Simulation summary

* rhombohedral InSiTe$_{3}$ (space group R-3), start: r²SCAN, carriers: electrons: G0W0@r2SCAN, with spin-orbit coupling where it matters, at 300 K G0W0 electron density-of-states effective mass 1.37 m0